formula & case & functional & remark & result \\
\hline
amorphous In-Zn oxide (In:Zn = 5:1) & In atom (bonded to 5 O at 1.99 to 2.32 Å), defect-free, quenched sample 1 & r2SCAN with semicore states & such values missed their lab check, which had only other elements; a learned potential made the glass; the sign means little, as η is near 1 & ¹¹⁵In quadrupole coupling C_Q (eQV_zz/h) -133 MHz \\
amorphous multicomponent oxide with In, Ga and Zn cations in a mole ratio of 2:2:1 & In atom (bonded to 5 O; 3.17 Å from the defect) at interstitial H (charge -1; as H on metal; nearest metals In at 1.7 Å, In at 3.1 Å, In at 3.2 Å, Ga at 3.4 Å and Ga at 3.5 Å) & LAK on r2SCAN geometries & such values missed their lab check, which had only other elements; a learned potential made the glass; usually not the lowest form at this charge; includes a lasting rearrangement of the glass & ¹¹⁵In quadrupole coupling C_Q (eQV_zz/h) -230 MHz \\
amorphous InGaZnO$_{4}$ with a low mass density of 5.24 g cm⁻³ & In atom (bonded to 5 O at 2.10 to 2.25 Å), sample 1, generated by quenching, no defect introduced & r2SCAN with semicore states & such values missed their lab check, which had only other elements; a learned potential made the glass & ¹¹⁵In quadrupole coupling C_Q (eQV_zz/h) 261 MHz \\
amorphous InZnO_x (In/Zn = 1/1) & In atom (bonded to 5 O; 2.09 Å from the defect) at an O vacancy (charge +2; the missing O was bonded to 2 In and 1 Zn; nearest metals In at 2.1 Å, Zn at 2.2 Å, In at 2.3 Å, Zn at 2.9 Å and In at 2.9 Å) & r2SCAN & such values missed their lab check, which had only other elements; a learned potential made the glass; the sign means little, as η is near 1 & ¹¹⁵In quadrupole coupling C_Q (eQV_zz/h) 258 MHz; EFG asymmetry parameter η 0.90 \\
amorphous multicomponent oxide with In, Ga and Zn cations in a mole ratio of 5:1:6 & In atom (bonded to 6 O; 2.50 Å from the defect) at interstitial H (charge +1; as a hydroxyl; nearest metals Zn at 2.3 Å, Zn at 2.5 Å, In at 2.5 Å, In at 2.7 Å and In at 2.9 Å) & r2SCAN & such values missed their lab check, which had only other elements; a learned potential made the glass & ¹¹⁵In quadrupole coupling C_Q (eQV_zz/h) -110 MHz; EFG asymmetry parameter η 0.71 \\
amorphous multicomponent oxide with In, Ga and Zn cations in a mole ratio of 4:2:3 & In atom (bonded to 5 O; 3.47 Å from the defect) at an O vacancy (charge +2; the missing O was bonded to 2 In and 2 Zn; nearest metals In at 2.2 Å, Zn at 2.3 Å, Zn at 2.4 Å, In at 2.5 Å and In at 3.4 Å) & HSE06 on r2SCAN geometries & such values missed their lab check, which had only other elements; a learned potential made the glass & ¹¹⁵In quadrupole coupling C_Q (eQV_zz/h) -147 MHz \\
amorphous multicomponent oxide with In, Ga and Zn cations in a mole ratio of 10:1:1 & In atom (bonded to 5 O; 3.93 Å from the defect) at an O vacancy (charge +2; the missing O was bonded to 3 In and 1 Zn; nearest metals Zn at 2.3 Å, In at 2.3 Å, In at 2.4 Å, In at 2.7 Å and Zn at 3.1 Å) & LAK on r2SCAN geometries & such values missed their lab check, which had only other elements; a learned potential made the glass & ¹¹⁵In quadrupole coupling C_Q (eQV_zz/h) -358 MHz \\
amorphous In2O3 & In atom (bonded to 5 O; 3.82 Å from the defect) at interstitial H (charge -1; as H on metal; nearest metals In at 1.8 Å, In at 2.0 Å, In at 2.8 Å, In at 3.2 Å and In at 3.3 Å) & LAK on r2SCAN geometries & such values missed their lab check, which had only other elements; a learned potential made the glass; usually not the lowest form at this charge & ¹¹⁵In quadrupole coupling C_Q (eQV_zz/h) 338 MHz \\
amorphous In-Ga-Zn oxide (In:Ga:Zn = 5:1:3) & In atom (bonded to 6 O; 3.41 Å from the defect) at an O vacancy holding one H (charge -1; as H on metal; the missing O was bonded to 3 In and 1 Zn; nearest metals In at 1.7 Å, Zn at 2.1 Å, In at 2.5 Å, In at 2.6 Å and In at 3.4 Å) & LAK on r2SCAN geometries & such values missed their lab check, which had only other elements; a learned potential made the glass; it may ionize in a larger cell; metals trap two of the electrons, and in HSE06 such forms are almost never as stable as charge +1 & ¹¹⁵In quadrupole coupling C_Q (eQV_zz/h) -271 MHz \\
amorphous In-Ga-Zn oxide (In:Ga:Zn = 4:1:1) & In atom (bonded to 5 O at 2.10 to 2.23 Å), defect-free, quenched sample 3 & LAK on r2SCAN geometries & such values missed their lab check, which had only other elements; a learned potential made the glass & ¹¹⁵In quadrupole coupling C_Q (eQV_zz/h) 289 MHz \\
amorphous InGaO_x (In/Ga = 2/1) & In atom (bonded to 6 O at 2.10 to 2.24 Å), sample 1, generated by quenching, no defect introduced & r2SCAN & such values missed their lab check, which had only other elements; a learned potential made the glass; the sign means little, as η is near 1 & ¹¹⁵In quadrupole coupling C_Q (eQV_zz/h) 113 MHz; EFG asymmetry parameter η 0.92 \\
amorphous InZnO_x (In/Zn = 1/3) & In atom (bonded to 5 O; 2.71 Å from the defect) at an O vacancy holding one H (charge +1; as H on metal; the missing O was bonded to 2 In and 1 Zn; nearest metals Zn at 1.8 Å, In at 2.1 Å, Zn at 2.7 Å, In at 2.7 Å and Zn at 2.9 Å) & HSE06 on r2SCAN geometries & such values missed their lab check, which had only other elements; a learned potential made the glass; includes a lasting rearrangement of the glass & ¹¹⁵In quadrupole coupling C_Q (eQV_zz/h) 224 MHz \\
amorphous multicomponent oxide with In, Ga and Zn cations in a mole ratio of 1:3:2 & In atom (bonded to 6 O; to 5 O without the defect; 3.59 Å from the defect) at an O vacancy (charge +2; the missing O was bonded to 2 In, 1 Ga and 1 Zn; nearest metals In at 2.1 Å, Ga at 2.2 Å, Zn at 2.5 Å, Zn at 3.6 Å and In at 3.6 Å) & HSE06 on r2SCAN geometries & such values missed their lab check, which had only other elements; a learned potential made the glass & ¹¹⁵In quadrupole coupling C_Q (eQV_zz/h) -321 MHz \\
amorphous In-Ga-Zn oxide (In:Ga:Zn = 1:1:2) & In atom (bonded to 6 O; 3.69 Å from the defect) at an O vacancy (charge 0; the missing O was bonded to 1 In, 1 Ga and 2 Zn; nearest metals In at 1.5 Å, Zn at 2.2 Å, Zn at 2.3 Å, Ga at 2.7 Å and Zn at 3.5 Å) & r2SCAN & such values missed their lab check, which had only other elements; a learned potential made the glass & ¹¹⁵In quadrupole coupling C_Q (eQV_zz/h) 235 MHz; EFG asymmetry parameter η 0.52 \\
amorphous InGaO_x (In/Ga = 3/1) & In atom (bonded to 4 O; to 5 O without the defect; 2.32 Å from the defect) at an O vacancy (charge +2; the missing O was bonded to 3 In; nearest metals In at 2.2 Å, In at 2.3 Å, In at 2.3 Å, In at 3.6 Å and In at 3.6 Å) & HSE06 on r2SCAN geometries & such values missed their lab check, which had only other elements; a learned potential made the glass; the sign means little, as η is near 1 & ¹¹⁵In quadrupole coupling C_Q (eQV_zz/h) 325 MHz \\
amorphous multicomponent oxide with In, Ga and Zn cations in a mole ratio of 2:3:1 & In atom (bonded to 5 O; 3.84 Å from the defect) at an O vacancy holding one H (charge +1; as H on metal; the missing O was bonded to 1 In and 2 Ga; nearest metals Ga at 1.8 Å, In at 2.2 Å, Ga at 2.9 Å, Ga at 3.4 Å and Ga at 3.6 Å) & LAK on r2SCAN geometries & such values missed their lab check, which had only other elements; a learned potential made the glass; includes a lasting rearrangement of the glass & ¹¹⁵In quadrupole coupling C_Q (eQV_zz/h) -114 MHz \\
amorphous In-Ga-Zn oxide (In:Ga:Zn = 3:1:2) & In atom (bonded to 4 O; 3.80 Å from the defect) at an O vacancy (charge 0; the missing O was bonded to 3 In; nearest metals In at 1.3 Å, In at 1.9 Å, In at 2.6 Å, In at 3.6 Å and Zn at 3.8 Å) & LAK on r2SCAN geometries & such values missed their lab check, which had only other elements; a learned potential made the glass & ¹¹⁵In quadrupole coupling C_Q (eQV_zz/h) 251 MHz \\
amorphous multicomponent oxide with In, Ga and Zn cations in a mole ratio of 1:4:1 & In atom (bonded to 5 O; to 6 O without the defect; 3.72 Å from the defect) at interstitial H (charge -1; as H on metal; nearest metals Ga at 1.6 Å, Ga at 2.9 Å, Ga at 3.1 Å, In at 3.2 Å and In at 3.2 Å) & r2SCAN & such values missed their lab check, which had only other elements; a learned potential made the glass; usually not the lowest form at this charge; includes a lasting rearrangement of the glass & ¹¹⁵In quadrupole coupling C_Q (eQV_zz/h) 319 MHz; EFG asymmetry parameter η 0.26 \\
amorphous In-Ga-Zn oxide (In:Ga:Zn = 3:1:1) & In atom (bonded to 5 O at 2.06 to 2.18 Å), defect-free, quenched sample 1 & LAK on r2SCAN geometries & such values missed their lab check, which had only other elements; a learned potential made the glass & ¹¹⁵In quadrupole coupling C_Q (eQV_zz/h) -208 MHz \\
amorphous InGaO_x (In/Ga = 1/1) & In atom (bonded to 6 O; 3.74 Å from the defect) at an O vacancy holding two H (charge 0; as two H on metals; the missing O was bonded to 1 In and 2 Ga; nearest metals Ga at 1.9 Å, Ga at 2.0 Å, In at 2.2 Å, In at 3.2 Å and Ga at 3.2 Å) & HSE06 on r2SCAN geometries & such values missed their lab check, which had only other elements; a learned potential made the glass & ¹¹⁵In quadrupole coupling C_Q (eQV_zz/h) -175 MHz \\